Compound, Symmetry, Case, Theory, "Electron mass in HSE06, in the lightest direction [mₑ]", "Electron mass in HSE06, in the heaviest direction [mₑ]", Assured density-of-states mass of the electrons in HSE06 [mₑ], Complexity factor of the electrons in HSE06, Assured complexity factor of the electrons in HSE06, "Least vertical distance from the electrons' band to the next, near its edge, in HSE06 [eV]"
GeSe, Pbam, carriers: electrons, HSE06, 0.14, 1.19, 0.62, 4, 4, 0.06
stibnite Sb2S3, Pnma, carriers: electrons, HSE06, 0.20, 2.78, 1.29, 4.4, 4.4, 0.00